Computed values

formula, symmetry, system, functional, remark, result
gaseous NFCl2, -, name: dichlorofluoroamine, binary-encounter-Bethe (BEB) theory on G0W0 levels//ωB97X-D3(BJ), not checked against measurements, electron kinetic energy at the ionisation cross-section peak (E_peak) 83 eV
adsorbate-free Si(001)-(2×1) surface whose three outermost layers are germanium, -, "reaction SiH4(g) → SiH3* + H* (dissociative adsorption) at the two atoms of one dimer (bare Ge and bare Ge), cell cross-section 2.36 nm² parallel to the surface", r2SCAN+rVV10, not checked against measurements, "adsorption energy before reaction (negative if bound) -0.39 eV; reaction energy with the separated reactants as the zero of energy, to the product -1.50 eV"
low-k OSG Si-O scission by HF2⁻(aq) with NH4⁺(aq) (cluster model Si(CH3)2(OH)-OSiH3), -, associative route in 1 M pre-associated etchant with 3 extra explicit solvent waters, ωB97M-V/SMD//B3LYP-D4, this method missed its lab check, "Gibbs free energy of the reactant complex relative to the separated reactants at 25 °C 24.9 kJ mol⁻¹; Gibbs energy of activation Δ‡G for TS1 measured from the isolated reactants (formation of the Si-F bond, 25 °C) 73.0 kJ mol⁻¹; free energy ΔG of the reaction intermediate referenced to infinitely separated reactants (adduct, 25 °C) 65.2 kJ mol⁻¹; relative free energy of the product complex (PC) at 25 °C, with the sum of the isolated reactants set to zero 24.2 kJ mol⁻¹"
"pyridine adsorbed on Si(100)-(2×1), with one Br on each dimer atom", -, associative (non-dissociative) adsorption at 0.85 nm⁻², r2SCAN+rVV10, -, "Q_Bader(adsorbate), net 0.01 e; adsorption-induced change in vacuum level, ΔE_vac -0.23 eV"
"rearranged form of fluorinated wurtzite ZnO(10-10), with F", -, "recoil ejection of F from the surface, kick 25° from the outward normal at a random open azimuth to the F atom, which has 2 F-Zn bonds to the surface and is outermost, 1.34 nm² cell at 0 K", DFT (r2SCAN), -, "mean F–Zn anchoring bond length, pre-kick 1.94 Å; net Bader charge of the kicked fluorine atom prior to recoil -0.74 e; average Bader charge on the bonded Zn neighbours prior to recoil 1.42 e"
TiH2I2 + SiH4 → TiH3I + SiH3I (gas-phase ligand exchange), -, -, ωB97X-D3(BJ), -, "ΔrS(298 K, 1 bar) 12.1 J/(mol K); ΔZPE_rxn -3.3 kJ mol⁻¹"
amorphous Ga-Zn mixed oxide with a molar Ga-to-Zn ratio of 2:1, -, "O atom (bonded to 2 Ga and 1 Zn at 1.83 to 2.14 Å), pristine structure from quench run 6", DFT (r2SCAN), "such values missed their lab check; a learned potential made the glass; the sign means little, as η is near 1", C_Q (e²qQ/h) of ¹⁷O 3.60 MHz; EFG tensor asymmetry 0.91
"dissociation of one (CH3)3CN ligand from adsorbed Mo((CH3)3CN)2(N(CH3)2)2, giving Mo((CH3)3CN)(N(CH3)2)2* and (CH3)3CN*, on Mo(321) at a CO precoverage of 5.4 nm⁻²", -, 1.67 nm² of surface per periodic cell, RPBE//rev-vdW-DF2, "the barrier may be far too high, as the path may not begin at the reactant's lowest pose; the layer rearranges into a higher form than its reference, and a lower one may exist; the reactant is unbound in this method, so this means little", barrier height from the adsorbed reactant to the transition state 0.94 eV
"bare CoSi2(111), ending in a Si-Co-Si trilayer", -, "ordered monolayer of the thiol C18H38S (R-SH → RS* + ½ H2, R = octadecyl), 5.47 molecules per nm², 2 per cell", rev-vdW-DF2, this kind of calculation missed its lab check; such changes were mostly too negative, work function difference (coated minus uncoated) -2.04 eV
YSi, Cmcm, "vacancy-N pair (Vac_Y–N_i), in a hole beside the vacant site", RPBE, not checked against measurements; probably only metastable against splitting into two defects, "formation energy above that of the most favorable N site, at the Y-rich extreme where the formation energy of a native defect falls to zero 4.77 eV; formation energy above that of the most favorable N site, at the Si-rich extreme where the formation energy of a native defect falls to zero 0.93 eV; relative formation energy of N (most stable site = 0) at chemical potentials midway between the two limits 2.54 eV"
In on Al's site near the interface of Al2O3 on As-terminated In0.5Ga0.5As(001), -, "0.4 Å into the amorphous Al2O3 from interface 1, the upper As-terminated (001) face of In0.5Ga0.5As against Al2O3, at a site bonded to 4 O", DFT (r2SCAN), one site in one model; shallow levels aren't counted; includes a wider rearrangement of the stack, thermodynamically stable charge state for EF at the In0.5Ga0.5As valence band maximum 0.00 e; most stable defect charge when the Fermi energy is at the bottom of the In0.5Ga0.5As conduction band -2 e
amorphous In-Ga mixed oxide with a molar In-to-Ga ratio of 1:5, -, "O atom (neighbours Ga at 1.77 Å (which has 4 O), Ga at 1.78 Å (4 O); 2.34 Å from the defect) at interstitial H (charge -1; as H on metal; nearest metals In at 1.7 Å, Ga at 2.3 Å, Ga at 2.7 Å, Ga at 2.9 Å and Ga at 3.0 Å)", DFT (r2SCAN), "such values missed their lab check; a learned potential made the glass; usually not the lowest form at this charge; includes a lasting rearrangement of the glass; the sign means little, as η is near 1", C_Q (e²qQ/h) of ¹⁷O 4.76 MHz; EFG tensor asymmetry 0.96